Relaxed structures from a DFT study of Na on Ga's site in GaN (P63mc)

They can include metastable forms, forms that only their symmetry keeps from distorting, and reference structures, such as a clean host or a free molecule. Many lattices were held, and may come from another functional. Learned potentials proposed many of the starting structures, and made any amorphous part.

A supercell with the defect (35 Ga, 36 N and 1 Na atoms, charge +1, net moment 3 μB), relaxed in r2SCAN:
72
Lattice="-7.9599 2.7574 5.1846 7.9599 -2.7574 5.1846 4.7759 8.2721 5.1846" pbc="T T T"
N -0.009 1.844 1.976
Ga -1.598 0.909 2.588
Ga 1.593 0.919 2.587
N -1.602 0.913 4.534
N 4.787 0.913 4.533
N 0.006 3.689 4.534
N 3.183 3.686 4.535
N 6.361 -1.84 4.554
N 1.593 0.921 4.568
N -3.172 3.674 4.552
Ga -0.019 1.85 5.139
Ga 4.767 -0.917 5.186
Ga -3.184 1.836 5.185
Ga 3.204 1.849 5.15
Ga 6.364 1.847 5.182
Ga -1.583 4.605 5.182
Ga 1.595 4.598 5.185
Ga 4.774 4.591 5.185
Ga 3.178 7.35 5.189
N 4.776 -0.921 7.138
N -3.206 1.839 7.133
N 6.393 1.845 7.132
N -0.235 1.969 7.053
N 3.408 1.957 7.058
N -1.608 4.624 7.131
N 1.596 4.588 7.139
N 4.79 4.617 7.134
N 7.962 4.591 7.134
N 0.015 7.324 7.134
N 3.182 7.351 7.135
N -4.769 4.598 7.159
N 6.368 7.343 7.16
Na 1.585 0.917 7.739
Ga -1.643 0.899 7.799
Ga 4.824 0.905 7.792
Ga 7.975 0.931 7.775
Ga -3.174 3.674 7.772
Ga -0.016 3.729 7.788
Ga 3.202 3.71 7.788
Ga 6.37 3.682 7.775
Ga 9.546 3.672 7.778
Ga -4.784 6.437 7.777
Ga -1.599 6.45 7.778
Ga 1.602 6.425 7.782
Ga 4.765 6.441 7.777
Ga 7.956 6.419 7.777
Ga 0.039 9.151 7.792
N -0.001 3.684 9.732
N 3.189 3.681 9.732
N 6.368 3.683 9.726
N 9.554 3.676 9.728
N -1.595 6.44 9.728
N 1.596 6.43 9.73
N 4.765 6.437 9.721
N 7.967 6.428 9.72
N -3.189 9.19 9.735
N 0.004 9.184 9.734
N 1.593 0.92 9.984
Ga 6.368 7.335 10.326
Ga -0.038 1.861 10.39
Ga 3.224 1.859 10.389
Ga 1.596 4.596 10.369
Ga 4.781 4.602 10.366
Ga 7.963 4.59 10.367
Ga 0.003 7.341 10.369
Ga 3.18 7.352 10.371
Ga -1.592 10.066 10.391
N 6.369 7.087 12.239
N 1.597 4.597 12.316
N 4.759 4.585 12.315
N 3.177 7.353 12.324
Ga 4.732 6.404 12.978

A supercell with the defect (35 Ga, 36 N and 1 Na atoms, charge +1, net moment 3 μB), relaxed in HSE06:
72
Lattice="-7.9599 2.7574 5.1846 7.9599 -2.7574 5.1846 4.7759 8.2721 5.1846" pbc="T T T"
N -0.01 1.845 1.977
Ga -1.597 0.908 2.588
Ga 1.594 0.919 2.582
N -1.604 0.912 4.534
N 4.788 0.913 4.534
N 0.006 3.692 4.534
N 3.183 3.687 4.535
N 6.362 -1.839 4.554
N 1.592 0.921 4.57
N -3.172 3.674 4.552
Ga 3.205 1.849 5.137
Ga -0.02 1.851 5.122
Ga 4.766 -0.917 5.185
Ga -3.185 1.836 5.187
Ga 6.364 1.848 5.184
Ga -1.582 4.606 5.182
Ga 1.596 4.598 5.183
Ga 4.774 4.59 5.186
Ga 3.178 7.349 5.19
N -0.245 1.977 7.048
N 4.776 -0.921 7.139
N -3.207 1.84 7.134
N 6.393 1.845 7.133
N 3.413 1.96 7.055
N -1.607 4.622 7.132
N 1.598 4.589 7.14
N 4.79 4.616 7.134
N 7.962 4.591 7.134
N 0.014 7.326 7.135
N 3.182 7.352 7.135
N -4.767 4.598 7.161
N 6.367 7.343 7.161
Na 1.58 0.916 7.739
Ga -1.655 0.896 7.8
Ga 4.832 0.902 7.794
Ga 7.976 0.935 7.774
Ga -3.173 3.674 7.773
Ga -0.014 3.743 7.793
Ga 3.203 3.72 7.79
Ga 6.371 3.682 7.775
Ga 9.544 3.671 7.778
Ga -4.783 6.436 7.776
Ga -1.599 6.449 7.778
Ga 1.603 6.426 7.78
Ga 4.766 6.44 7.775
Ga 7.956 6.42 7.775
Ga 0.049 9.145 7.795
N 0 3.684 9.733
N 3.189 3.68 9.733
N 6.368 3.683 9.727
N 9.555 3.676 9.729
N -1.594 6.439 9.728
N 1.595 6.43 9.73
N 4.763 6.435 9.72
N 7.969 6.427 9.72
N -3.189 9.191 9.735
N 0.004 9.184 9.735
N 1.594 0.92 9.996
Ga 6.367 7.332 10.31
Ga -0.046 1.867 10.397
Ga 3.233 1.863 10.396
Ga 1.597 4.596 10.371
Ga 4.781 4.602 10.366
Ga 7.963 4.589 10.366
Ga 0.003 7.339 10.37
Ga 3.18 7.352 10.369
Ga -1.592 10.056 10.396
N 6.369 7.076 12.234
N 1.599 4.597 12.317
N 4.761 4.584 12.316
N 3.178 7.353 12.325
Ga 4.723 6.397 12.981

A supercell with the defect (35 Ga, 36 N and 1 Na atoms, charge +1, net moment 3 μB), relaxed in PBEsol:
72
Lattice="-7.9599 2.7574 5.1846 7.9599 -2.7574 5.1846 4.7759 8.2721 5.1846" pbc="T T T"
N -0.012 1.843 1.979
Ga -1.601 0.908 2.588
Ga 1.592 0.918 2.589
N -1.602 0.912 4.534
N 4.789 0.912 4.532
N 0.006 3.691 4.533
N 3.182 3.689 4.534
N 6.362 -1.839 4.553
N 1.593 0.923 4.567
N -3.173 3.676 4.551
Ga 4.771 -0.918 5.186
Ga -3.185 1.836 5.183
Ga 6.366 1.846 5.181
Ga -0.021 1.852 5.155
Ga 3.208 1.851 5.16
Ga -1.586 4.604 5.182
Ga 1.594 4.599 5.185
Ga 4.774 4.594 5.185
Ga 3.18 7.351 5.185
N 4.774 -0.922 7.139
N -3.211 1.838 7.132
N 6.398 1.844 7.131
N -0.239 1.97 7.051
N 3.417 1.961 7.053
N -1.614 4.63 7.131
N 1.596 4.584 7.14
N 4.793 4.622 7.134
N 7.962 4.59 7.135
N 0.017 7.318 7.134
N 3.182 7.35 7.134
N -4.769 4.599 7.165
N 6.37 7.341 7.165
Na 1.588 0.919 7.741
Ga -1.632 0.907 7.792
Ga 4.815 0.91 7.786
Ga 7.976 0.929 7.775
Ga -3.175 3.673 7.77
Ga -0.022 3.714 7.78
Ga 3.204 3.699 7.782
Ga 6.369 3.68 7.774
Ga 9.549 3.673 7.777
Ga -4.785 6.437 7.778
Ga 1.602 6.422 7.782
Ga 4.765 6.442 7.778
Ga 7.954 6.417 7.779
Ga -1.602 6.451 7.777
Ga 0.025 9.154 7.785
N -0.001 3.683 9.73
N 3.189 3.68 9.732
N 6.367 3.684 9.726
N 9.554 3.677 9.728
N -1.595 6.44 9.729
N 1.596 6.431 9.731
N 4.766 6.439 9.722
N 7.968 6.429 9.721
N -3.187 9.191 9.734
N 0.002 9.184 9.734
N 1.592 0.92 9.988
Ga 6.369 7.335 10.341
Ga -0.025 1.854 10.385
Ga 3.21 1.852 10.387
Ga 1.595 4.595 10.364
Ga 4.779 4.602 10.367
Ga 7.963 4.59 10.368
Ga 0.002 7.343 10.369
Ga 3.18 7.353 10.373
Ga -1.592 10.082 10.387
N 6.37 7.084 12.237
N 1.596 4.597 12.313
N 4.755 4.585 12.315
N 3.178 7.354 12.326
Ga 4.744 6.41 12.973

A supercell with the defect (35 Ga, 36 N and 1 Na atoms, charge +1, net moment 3 μB), relaxed in RPBE:
72
Lattice="-7.9599 2.7574 5.1846 7.9599 -2.7574 5.1846 4.7759 8.2721 5.1846" pbc="T T T"
N -0.01 1.842 1.977
Ga -1.6 0.909 2.587
Ga 1.593 0.918 2.589
N -1.6 0.913 4.534
N 4.788 0.912 4.532
N 0.006 3.689 4.534
N 3.182 3.687 4.535
N 6.363 -1.84 4.554
N 1.593 0.923 4.568
N -3.173 3.674 4.552
Ga 4.77 -0.918 5.186
Ga -3.184 1.835 5.184
Ga 3.205 1.849 5.159
Ga 6.365 1.846 5.181
Ga -0.018 1.85 5.154
Ga -1.585 4.604 5.182
Ga 1.594 4.599 5.185
Ga 4.773 4.593 5.185
Ga 3.18 7.35 5.187
N 4.774 -0.921 7.139
N -3.208 1.837 7.133
N 6.395 1.843 7.132
N -0.226 1.963 7.056
N 3.403 1.953 7.059
N -1.611 4.628 7.131
N 1.596 4.584 7.139
N 4.791 4.619 7.134
N 7.962 4.59 7.135
N 0.016 7.321 7.134
N 3.182 7.35 7.135
N -4.769 4.598 7.161
N 6.37 7.343 7.162
Na 1.587 0.918 7.742
Ga -1.631 0.904 7.795
Ga 4.814 0.907 7.789
Ga 7.976 0.928 7.775
Ga -3.174 3.673 7.77
Ga -0.018 3.716 7.783
Ga 3.201 3.7 7.785
Ga 6.369 3.679 7.775
Ga 9.549 3.673 7.778
Ga -4.785 6.436 7.778
Ga 1.602 6.422 7.782
Ga 4.765 6.442 7.777
Ga 7.955 6.417 7.778
Ga -1.601 6.451 7.778
Ga 0.029 9.157 7.788
N -0.001 3.683 9.731
N 3.188 3.68 9.732
N 6.367 3.683 9.726
N 9.554 3.677 9.728
N -1.595 6.44 9.729
N 1.596 6.431 9.731
N 4.766 6.439 9.722
N 7.967 6.429 9.722
N -3.188 9.191 9.735
N 0.003 9.185 9.734
N 1.593 0.92 9.973
Ga 6.369 7.338 10.34
Ga -0.027 1.855 10.383
Ga 3.213 1.853 10.384
Ga 1.595 4.595 10.366
Ga 4.78 4.603 10.367
Ga 7.962 4.591 10.368
Ga 0.002 7.343 10.369
Ga 3.18 7.353 10.372
Ga -1.592 10.079 10.384
N 6.37 7.098 12.242
N 1.596 4.597 12.314
N 4.756 4.586 12.315
N 3.179 7.354 12.325
Ga 4.742 6.412 12.975
